According to r²SCAN, a film with its surfaces parallel to the (100) planes of SrMnSi (roughly 10 angstroms thick, using the ordered phase's crystallographic axes) has a density of states within about 0.2 eV of the Fermi level of 0.509 states/eV per atom, a spin polarisation near the Fermi level of -9.94 % and a largest spin moment on one atom of 2.975 μB.

At the r2SCAN+rVV10 level, MgPd2Ag6 (C2/m) shows a density of states within about 0.2 eV of the Fermi level of 0.267 states/eV per atom.